Computed values

r²SCAN gives a freestanding NW (wire axis ∥ [110], D = 1.34 nm) of NiSi<sub>2</sub> in Fm-3m (wire stoichiometry Ni<sub>14</sub>Si<sub>27</sub>, 41 atoms in the 1D unit cell) (remark: this method missed its lab check on elements' work functions) a work function Φ of 4.71 eV.

ωB97M-V//ωB97X-D3(BJ) gives the gas-phase ion-pair formation e⁻ + ReO3 → ReO2⁺ + O⁻ + e⁻ (remark: not checked against measurements; a ground state's spin is unsure) a thermochemical onset at 0 K of 14.24 eV.

RPBE//rev-vdW-DF2 gives MoH2Cp adsorbed on Mo(321) (remark: the same calculation in rev-vdW-DF2 missed its lab check) a formation energy relative to Mo(s), CH<sub>4</sub>(g) and H<sub>2</sub>(g) of 4.76 eV.

PBE0-D3(BJ)//ωB97X-D3(BJ) gives the gas-phase dissociative ionization e⁻ + CuI → Cu⁺ + I + 2 e⁻ (remark: not checked against measurements; includes a large, rough spin-orbit shift) a thermochemical onset at 0 K of 10.74 eV.

PBE0-D3(BJ)//ωB97X-D3(BJ) gives the gas-phase dissociative electron attachment e⁻ + Si(OMe)3(OtBu) → Si(OMe)2(OtBu)⁻ + OCH3 (remark: not checked against measurements) a thermochemical onset at 0 K of 3.76 eV.

rev-vdW-DF2 predicts that subsurface O_i in RuAl(100) (Al termination) (1.4 × 10¹⁴ O atoms/cm², most stable position down to a depth of 2.15 Å) (remark: this method missed its lab check on pure metals) has an O incorporation energy referenced to gaseous H<sub>2</sub>O minus H<sub>2</sub> (negative means exothermic) of 2.39 eV and a ΔE vs. O(ads) of 3.62 eV.

ωB97M-V//ωB97X-D3(BJ) gives gaseous Mo(NtBu)(NH2)2⁻ (doublet, anion of: diamido(tert-butylimido)molybdenum) an electronic energy of the S = 3/2 state relative to the S = 1/2 state of 0.39 eV.

r²SCAN predicts that F interstitial at the coincidence-site interface between Si-terminated CoSi<sub>2</sub>(111) and N-terminated WC-type TaN(0001) (A = 0.86 nm² per solute, coincidence lattice of 7:12 surface meshes, azimuthal rotation 10.9°, TaN strained by -2.2% and -2.2%) (remark: not checked against measurements; an idealized interface, with no sites tried inside the TaN; a lower structure may exist; the clean interface may be only metastable; the fracture surfaces are metastable; the conductor would break within itself first) has an E<sub>seg</sub>,FS (interstitial site in bulk CoSi<sub>2</sub>, solute on the TaN fracture surface, negative if favourable) of -5.97 eV.

HSE06 on r2SCAN geometries predicts that a Ga atom (bonded to 4 O; 3.87 Å from the defect) at interstitial H (charge -1; as H on metal; nearest metals In at 1.8 Å, In at 2.2 Å, Ga at 2.9 Å, In at 3.0 Å and Zn at 3.7 Å) in amorphous phase of In-Ga-Zn-O with 3:1:1 cation stoichiometry (remark: such values missed their lab check; a learned potential made the glass; usually not the lowest form at this charge; includes a lasting rearrangement of the glass) has a gallium-71 quadrupolar coupling C_Q of -19.0 MHz.

optB88-vdW on rev-vdW-DF2 geometries gives an ordered monolayer of the phosphonic acid C10H6F17O3P (R-PO(OH)2 → RPO3* + H2, R = 1H,1H,2H,2H-perfluorodecyl) on (0001) face of bare ruthenium (2.27 molecules per square nanometre, with 1 in the computational cell) (remark: not checked against measurements) an energy change per molecule on reaction of the gas with the uncoated surface (negative if energy is released) of -2.75 eV.

GGA-PBEsol gives NbNiAs2 in Pnma (r2SCAN structure, axes b < a < c) a v<sub>F</sub> (Fermi-surface average) of 3.51 ×10⁵ m/s.

r²SCAN predicts that Ag substituting for Hf (Ag<sub>Hf</sub>) in baddeleyite-type HfO<sub>2</sub> (spin state with total moment 1 μB for defect charge -2 and 0 μB for defect charge -3) (remark: the host also self-traps holes; such energies were too low in their lab check) has a vertical emission energy for radiative capture of a hole by the defect in charge state -3 of 1.41 eV and a vertical optical transition energy for hole ionization at q = -2 of 3.49 eV.

r2SCAN+rVV10 predicts that a free-standing (100) slab of monoclinic (P21/c) ZrO<sub>2</sub> with 6 cation layers (without adsorbed species) (remark: not checked against measurements) has an average bond distance in metal layer 1 counting inward from the surface (mean of top and bottom) of 2.086 Å, an average bond distance in metal layer 2 counting inward from the surface (mean of top and bottom) of 2.139 Å and an average bond distance in metal layer 3 counting inward from the surface (mean of top and bottom) of 2.144 Å.

r2SCAN+rVV10 gives the reaction Si-H + H2O → Si-OH + H2 of one molecule with one Si-H bond in a-Si:H supercell of composition H<sub>12</sub>Si<sub>108</sub> (hydrogen atomic fraction 10%) (at one 1.5 Å bond picked as typical, with the attacked Si bonded to 2 H and 2 Si, and the leaving H to 1 Si) (remark: this method missed its lab check on reaction energies; a learned potential made the glass; some cells of the glass have a lower form) a final-state energy relative to the free reactant molecule and pristine glass (by-product in the gas phase, negative if exoergic) of -0.66 eV.

r2SCAN + Boltzmann transport with a constant mean free path gives Mg2Rh in I4/mmm (r2SCAN structure) (remark: not checked against measurements) an orbital magnetoresistance with the field perpendicular to the current (three-axis average, field × mean free path = 100 T nm) of 0.48 %, an orbital magnetoresistance with the field perpendicular to the current (three-axis average, field × mean free path = 1000 T nm) of 18 %, a relative resistivity change from orbital motion in a longitudinal magnetic field, averaged over three axes at Bℓ = 100 T nm of 0.20 % and a relative resistivity change from orbital motion in a longitudinal magnetic field, averaged over three axes at Bℓ = 1000 T nm of 9.0 %.

r2SCAN+rVV10 predicts that substrate-free 1L-InSe with one adsorbed Ti atom (remark: not checked against measurements) has a binding energy of the free neutral atom to the sheet (positive if bound) of 3.03 eV.